First-principles data

Formula	System	Method	Remark	Result
gaseous Cp	name: cyclopentadienyl radical	PBE0-D3(BJ)//ωB97X-D3(BJ)	-	IE_ad 8.24 eV
AlMe3 adsorbed on hydroxylated monoclinic HfO2(-111), with 2.3 terminal OH, 2.3 bridging OH and 2.3 H2O per nm²	coverage 0.76 per nm², intact	RPBE-D3//r²SCAN+rVV10	not checked against measurements; counts from the monomer, though the vapour can be largely dimers; a bond of the surface opens	binding energy to the surface (negative if bound) -1.28 eV
SiH3SiH2 adsorbed on Ni/Si-terminated NiSi(111) precovered with 1.9 acac per nm²	1.54 nm² cell, acac: acetylacetonate	rev-vdW-DF2	this method missed its lab check on clean surfaces; the clean surface's cell may differ in width	change in adsorption energy relative to the clean surface (positive = weaker binding) 0.21 eV
a-Si3N4 with an areal density of 4.3 per nm² for NH2 and 4.3 per nm² for NH	reaction N-H* + MoCl5 → N-MoCl4* + HCl at a full inhibitor layer of butylamine (bound by BuNH2 → C4H11N*; 1.7 per nm²), less one molecule per cell,, 1.16 nm² cell	rev-vdW-DF2//r²SCAN+rVV10	not checked against measurements; an unconfirmed saddle; its edge-sharing tetrahedra may be unusually reactive; one patch of a glass that a learned potential made; the slab has a lower form	apparent activation energy relative to the separated reactants -1.40 eV; transition-state energy relative to the adsorbed state 0.35 eV; transition-state destabilization by the inhibitor (positive if raised), inhibited minus uninhibited surface at their respective best sites -0.56 eV